r2SCAN meta-GGA run on Sb3Al2PAs4 (R3m) finished: calculated E_gap = 0.00 eV
DD-PBE0 run on BeHSbSr (P3m1), -3% [0001] uniaxial strain finished: calculated E_gap = 2.01 eV